[r2SCAN+rVV10] polar orthorhombic HfO2 (space group 29) with cation-site Sc at 6.25% and compensating O vacancies on 1.56% of the O sublattice, polar-phase (111) in-plane lattice, ε_∥ = -2%, this phase in its lowest-energy epitaxial orientation, single quasirandom Hf30Sc2O63 supercell (remark: not checked against measurements): energy relative to the polar orthorhombic Pca2_1 film = -1.1 meV per formula unit
[GGA-PBEsol] vacancy-compensated Ga-doped ZrO2 in the antipolar Pbca structure, 12.5% Ga on cation sites, 3.12% V_O on O sites, polar-phase (001) in-plane lattice, ε_∥ = 0%, this phase in its lowest-energy epitaxial orientation, single quasirandom Zr28Ga4O62 supercell (remark: not checked against measurements; the polar phase is strongly distorted): energy relative to the polar orthorhombic Pca2_1 film = 30.6 meV per formula unit
[HSE06 on r2SCAN+rVV10 geometries] polar orthorhombic HfO2 (space group 29) with cation-site Gd at 6.25% and compensating O vacancies on 1.56% of the O sublattice, polar-phase (001) in-plane lattice, ε_∥ = +3%, this phase in its lowest-energy epitaxial orientation, single quasirandom Hf30Gd2O63 supercell (remark: not checked against measurements): energy relative to the polar orthorhombic Pca2_1 film = -22.9 meV per formula unit
[GGA-PBEsol] Hf0.5Zr0.5O2 (Pca2₁), polar-phase (011) in-plane lattice, ε_∥ = -3%, this phase in its lowest-energy epitaxial orientation, single quasirandom Hf16Zr16O64 supercell (remark: not checked against measurements): energy relative to the polar orthorhombic Pca2_1 film = 0.0 meV per formula unit